Calculated properties

* CaHfSe3 [P63/mmc]: r2SCAN+rVV10 (remark: has imaginary modes) largest imaginary phonon frequency -100 cm-1
* S4Se2W3 [P3m1]: r2SCAN+rVV10 (remark: has imaginary modes) largest imaginary phonon frequency -9 cm-1, maximum phonon frequency 435 cm-1
* CuO16W4Zn3 [P2]: DFT (r2SCAN) (remark: has imaginary modes) largest imaginary phonon frequency -13 cm-1, maximum phonon frequency 905 cm-1, highest LO phonon frequency at Γ 897 cm-1
* Ba4Zn3F14 [P-62m]: DFT (r2SCAN) (remark: has imaginary modes) largest imaginary phonon frequency -28 cm-1, maximum phonon frequency 472 cm-1, highest LO phonon frequency at Γ 471 cm-1
* I4KSb [C2/m]: r2SCAN+rVV10 (remark: has imaginary modes) largest imaginary phonon frequency -8 cm-1, maximum phonon frequency 165 cm-1, highest LO phonon frequency at Γ 165 cm-1
* cubic CaO6Sr2W: DFT (r2SCAN) (remark: has imaginary modes) largest imaginary phonon frequency -184 cm-1, maximum phonon frequency 885 cm-1
* Ba2BrO3Y [P4/nmm]: DFT (r2SCAN) (remark: has imaginary modes) largest imaginary phonon frequency -81 cm-1, maximum phonon frequency 649 cm-1, highest LO phonon frequency at Γ 638 cm-1
* FeO15Sr5Ti4 [C2/m]: r2SCAN+U (remark: has imaginary modes) largest imaginary phonon frequency -198 cm-1, maximum phonon frequency 844 cm-1, highest LO phonon frequency at Γ 824 cm-1
* BiO9Ta3 [P21/m]: DFT (r2SCAN) (remark: has imaginary modes) largest imaginary phonon frequency -64 cm-1, maximum phonon frequency 961 cm-1
* LaO3Y [Imma]: DFT (r2SCAN) (remark: has imaginary modes) largest imaginary phonon frequency -104 cm-1, maximum phonon frequency 652 cm-1
* AlF4Na [Cmcm]: DFT (r2SCAN) (remark: has imaginary modes) largest imaginary phonon frequency -41 cm-1, maximum phonon frequency 752 cm-1, highest LO phonon frequency at Γ 752 cm-1
* AuBaScSe3 [Cmcm]: r2SCAN+rVV10 (remark: has imaginary modes) largest imaginary phonon frequency -36 cm-1, maximum phonon frequency 250 cm-1, highest LO phonon frequency at Γ 250 cm-1